Compound & Symmetry & System & Method & Theoretical max. energy gap near E$_{F}$ [eV] & Theoretical electronic gap between occupied and empty levels [eV] \\
\hline
Sr$_{4}$As$_{2}$Te & #141 & substitutional tin on the arsenic site, 1 out of 8 & DFT-HSE06 & 0.534 & 0.000 \\